First-principles data

An O atom (of a hydroxyl; neighbours Zn at 1.96 Å (which has 4 O), In at 2.17 Å (6 O); H at 0.983 Å; 0.98 Å from the defect) at interstitial H (charge +1; as a hydroxyl; nearest metals Zn at 2.3 Å, Ga at 2.4 Å, In at 2.5 Å, In at 2.8 Å and Zn at 3.0 Å) in amorphous InGaZnO₄ cooled from the melt at 3 K/ps was studied in LAK with a full core hole on r²SCAN geometries (remark: such values missed their lab check; a learned potential made the glass; includes a lasting rearrangement of the glass), where its shift of the onset of the O K-edge absorption (relative to the same atom without the defect) equals 1.55 eV and its shift of the centroid of the O K-edge absorption (relative to the same atom without the defect) equals 0.58 eV.